Simulation summary

## In3SbP3As (Amm2)
r²SCAN results
remark: without LO-TO splitting
top zone-centre optical mode: 348 cm^-1

## Li2Hg2PSb (R3m)
DFT-LDA results
calculated band gap: 0.0 eV